Simulation summary

InGaS2 (P-6m2), -1.5% uniaxial strain along [1-100] by PBE+D3(BJ) → electron effective mass 0.17 m_e
HfGeSi2O8 (Imm2) by GGA-PBEsol → electron effective mass 0.37 m_e
Cs2CdSe2O6 (R-3m) by PW91 → electron effective mass 0.61 m_e
wurtzite SiC, uniaxial [0001] strain of -1.5%, laterally clamped by WC → electron effective mass 0.35 m_e [experiment: unstrained SiC (α, wurtzite, P63mc): electron mass = 0.6 m_e]
CdSb2 (Pna2_1) by PBE+D3(BJ) → electron effective mass 0.11 m_e
Al2AsSb (P-4m2) by GGA-PBEsol → electron effective mass 0.13 m_e
Sr3GeSe (P3m1) by GGA-PBEsol → electron effective mass 0.17 m_e
InAlO3 (R-3c) by PBE+D3 → electron effective mass 0.27 m_e
Si2C3 (I-4m2), -2.4% uniaxial strain along [001] by DFT-LDA → electron effective mass 0.33 m_e
Li4SrSe2I2 (P4/mmm) by LAK → electron effective mass 0.55 m_e
ordered Hf0.5Ti0.5O2 (P-4m2), at a pressure of 9 GPa by GGA-PBEsol (remark: doubtful) → electron effective mass 0.98 m_e
BaTiO3 (I4/m) by GGA-PBE → electron effective mass 3.71 m_e [experiment: BaTiO3 (phase not stated): electron mass = 10 m_e (smallest effective mass, slightly oxygen-deficient)]